At the r2SCAN level, orthorhombic Ba3Ag4Zn4 (space group No. 71) shows a resistivity × MFP, worst axis of 21.4 ×10⁻¹⁶ Ω m².
According to r²SCAN+rVV10, C15H18FeLiN (space group P-1) has a nitrogen electric field gradient (Vzz) of -10.4 ×10²¹ V/m², an EFG asymmetry (N) of 0.03, an unsigned quadrupole coupling constant (QCC) of N of 5.15 MHz and a highest NQR transition frequency for N of 3.90 MHz.
At the r2SCAN level, orthorhombic LaMg6Zn6 (space group No. 71) shows a ΔHf of -0.2 eV/atom.
According to r2SCAN, trigonal Y3Al4Si6 (space group No. 164) has a shear modulus of 44.4 GPa, an elastic modulus (E) of 113 GPa, a Poisson's coefficient ν of 0.28, a theoretical density of 3.51 g/cm3, a B of 84.5 GPa and a universal elastic anisotropy (AU) of 0.48.
At the r2SCAN level, SrBiO2I (space group Cmcm) shows a bulk modulus of 41 GPa.
According to r²SCAN+U, orthorhombic BaTm2NiO5 (space group No. 71) (remark: 4f levels left out) has a calculated Eg^dir of 3.24 eV.
At the r²SCAN+SOC level, monoclinic BaZnSn2S6 (space group No. 15) shows a spin splitting ΔEVB of 0.00 meV, a spin-splitting parameter α of the valence band of 0.00 eV Å, an energy separation of the spin-split conduction bands of 0.00 meV and a conduction band spin splitting parameter αc of 0.00 eV Å.
At the r2SCAN level, rhombohedral ScNi12B6 (space group No. 166) shows a Sc 3d partial density of states at the Fermi level per eV per Sc atom of 0.59, a Ni 3d partial density of states at the Fermi level per eV per Ni atom of 0.51 and a B 2p partial density of states at the Fermi level per eV per B atom of 0.25.
According to r2SCAN, tetragonal Y2ScZn3 (space group No. 123) has a mean imaginary dielectric constant ε₂ due to interband transitions at wavelengths of 800 to 2500 nm of 14.
At the r²SCAN+rVV10 level, monoclinic C10H6CdN10O6 (space group No. 15) shows a shear modulus of 7.4 GPa, an elastic modulus (E) of 19.7 GPa, a Poisson's coefficient ν of 0.33, a theoretical density of 2.15 g/cm3, a B of 18.7 GPa and a universal elastic anisotropy (AU) of 1.4.
According to r²SCAN+rVV10, monoclinic PtO2(O2) (space group No. 12) has a ΔE_hull of 55 meV per atom, a cohesive energy (E_coh) of 3.88 eV/atom, a theoretical density of 6.56 g/cm3 and a SOC-corrected formation energy of -0.391 eV/atom.
At the r2SCAN level, tetragonal Sc2NiIn8 (space group No. 123) shows a nearest-neighbour Ni–In distance of 2.69 angstrom, a closest In–In contact distance of 2.93 angstrom and a nearest-neighbour Sc–In distance of 3.14 angstrom.